First-principles data

low-density a-InGaZnO<sub>4</sub> model with ρ = 4.75 g·cm⁻³, Ga atom (bonded to 4 O at 1.82 to 1.88 Å) (the lower in coupling of 2 such), defect-free, quenched sample 4 by HSE06 on r2SCAN geometries (remark: such values missed their lab check; a learned potential made the glass) → quadrupole coupling C_Q of ⁷¹Ga 14.9 MHz